formula	system	functional	remark	result
gaseous CrCl2	-	PBE0-D3(BJ)	-	central-atom-to-ligand Cr-Cl distance 2.167 Å; IAO net atomic charge on the central chromium atom 1.08 e; Bader charge of the central Cr atom 1.27 e
gaseous CrCl⁻	septet, anion of: chromium monochloride	ωB97X-D3(BJ)	a ground state's spin is unsure	interatomic distance d(Cr-Cl) 2.411 Å
CrO2Cl2 + AlH3 → CrH(O)2Cl + AlH2Cl (gas-phase ligand exchange)	-	ωB97X-D3(BJ)	-	R_Cr–Cl (reacting bond in reactant 1) 2.11 Å; BO_Mayer(Cr–Cl) of the reacting bond in reactant 1 1.05; Hirshfeld charge q_Cr in reactant 1 0.70 e; length of the reacting Al–H bond in the second reactant 1.59 Å; Mayer's bond order for the reacting aluminum-hydrogen bond in the second-listed reactant 0.95; Hirshfeld partial charge on the Al atom of the second reactant 0.49 e
transition state for the gas-phase ligand-exchange reaction CrO2Cl2 + AlH3 → CrH(O)2Cl + AlH2Cl	singlet reaction channel	ωB97X-D3(BJ)	-	bond-breaking Cr···Cl distance 2.17 Å; Mayer bond order of the breaking Cr–Cl bond 0.88; bond-breaking Al···H distance 1.60 Å; Mayer bond order of the breaking Al–H bond 0.87; r(Cr–H) for the bond being formed 2.79 Å; Mayer bond order of the developing chromium–hydrogen bond 0.08